Calculated properties

According to hybrid DFT (HSE06), chlorine at the fluorine position in cubic Cs₂RbGaF₆ (space group Fm3̄m) (1 in every 18 substituted) (remark: doubtful: it includes the strain energy of another functional's geometry) has an energy of substitution of 2.21 eV.
According to MGGAC, a neutral magnesium vacancy defect in tetragonal MgSc₂Sn₂ (space group P4/mbm) (supercell of 30 atoms) has a density of states N(E) averaged over approximately E_F ± 0.4 eV of 0.500 states/eV per atom.
According to r2SCAN+D3(BJ)-ATM, a sheet of ZrS2I2 (space group P-1) (1 layer) has a conduction band minimum below the vacuum level of 4.55 eV.
At the PET-OMat-S (machine-learned potential) level, rhombohedral Nb₃C₂ (space group R3̄c) shows a Voigt–Reuss–Hill shear modulus of 126.6 GPa, a Young's modulus (Voigt–Reuss–Hill average) of 323.6 GPa, a single-crystal elastic constant C11 of 401.4 GPa, a single-crystal elastic constant C12 of 144.8 GPa, a single-crystal elastic constant C13 of 173.3 GPa and a single-crystal elastic constant C33 of 400.9 GPa.
At the DFT (r2SCAN) level, ruthenium at the iridium position in tetragonal Ir₄InSe₈ (space group I4̄m2) (1 in every 8 substituted) shows a unit cell dimension c of 10.86 Å, a mean distance between the dopant and its 6 nearest neighbours of 2.533 Å and an atomic volume change ΔΩ/Ω_0 of -1.071 %.
According to HISS+SOC, a (101) slab of tetragonal PtTe (space group P4₂/mmc) (6.8 Å thick film) (remark: doubtful: it includes the strain energy of another functional's geometry) has an E_surf of 0.72 J/m².
At the hybrid DFT (HSE06) level, orthorhombic bismuth oxysulphide (space group Pnnm) shows a cell volume per atom of 17.9 Å3/atom.
At the hybrid DFT (HSE06) level, a (010) slab of monoclinic Y₆PSe₃S₂ (space group C2/m) (17.7 Å thick film) shows a density of states N(E) averaged over approximately E_F ± 0.2 eV of 0.350 states/eV per atom.